Calculated properties

crystal  symmetry  method  stiffness matrix element C44 [GPa]
ordered SnS1.75Se0.25  R3m  MACE-MPA-0 (machine-learned potential)  22.37